Simulation summary

compound; space group; system; method; result
cubic SrGeF6; Fm-3m, #225; +2.4% biaxial strain in the (111) plane; SevenNet-0 (machine-learned potential); "energy relative to the unstrained cell 2.693 meV/atom; mean in-plane stress, positive in tension 0.958 GPa"
monoclinic Mg3Te2S; Cc, #9; -1.5% biaxial strain in the (001) plane; HSE06 hybrid DFT; calculated band gap 3.27 eV